GaAs, migration of the hafnium interstitial, charge state +2, unpaired electrons: 2 by RPA+ on HSE06's orbitals (remark: The search reached its limit of time before it had tried every likely hop, so a lower path is likelier than usual; If the spin changes on the way, to 0 unpaired electrons, the barrier in r2SCAN could be as low as 0.98 eV; If the spin changes on the way, to 0 unpaired electrons, the barrier in HSE06 could be as low as 1.01 eV) => migration barrier (in all three dimensions) 1.73 eV
ZnInGaO₄ [R3m], cerium-on-zinc substitution (Ce_Zn), in the growth regime where the defect forms most readily by r2SCAN with HSE06 band edges (remark: further charges may be stable) => formation energy with Fermi level at valence band top (charge +2) -3.64 eV